{"formula": "Cd1 Pb4 Te5", "sg": "I4/mmm, #139", "xc": "PET-OMat-S (machine-learned potential)", "volume [Å³ per atom]": 34.2}
{"formula": "Au2 Ba1 Ga2 Mg1", "sg": "P-3m1, #164", "xc": "LDA", "density of states within about 0.2 eV of the Fermi level [states/eV per atom]": 0.460}
{"formula": "MoCo", "sg": "P4/mmm", "case": "-2% biaxial strain in the (001) plane", "xc": "PBEsol", "lowest optical phonon at the zone centre (negative if imaginary) [cm⁻¹]": 184.9}
{"formula": "Hf3 Pt1 Zn2", "sg": "P-3m1, #164", "xc": "optB86b-vdW", "density of states within about 0.2 eV of the Fermi level [states/eV per atom]": 0.878}
{"formula": "Ti3AuZn2", "sg": "P4mm", "xc": "PBEsol", "lowest optical phonon at the zone centre (negative if imaginary) [cm⁻¹]": 94.94, "resistivity from phonons at 300 K (in the basal plane) [μΩ cm]": 43.98, "resistivity from phonons at 300 K (along c) [μΩ cm]": 722.9, "electron-phonon coupling constant λ": 0.265, "electrons' mean free path at 300 K [nm]": 3.804}
{"formula": "As1 Cd2 Cs1 K1 P1", "sg": "C2/m, #12", "xc": "HSE06", "remark": "doubtful: it includes the strain energy of another functional's geometry", "energy of mixing from CsKCd2P2 and CsKCd2As2 in the P-3m1 structure [meV/atom]": 1.698}
{"formula": "Al4 As2 In1 P3", "sg": "I-4m2, #119", "xc": "LDA", "energy of formation [eV per atom]": -0.50}
{"formula": "AgGaCl3Br", "sg": "P1", "case": "-2% uniaxial strain along [100]", "xc": "HSE06+BSE", "binding energy of the lowest direct exciton [eV]": 1.203, "energy of the lowest bright exciton [eV]": 3.511, "refractive index at 589 nm with excitons": 1.868}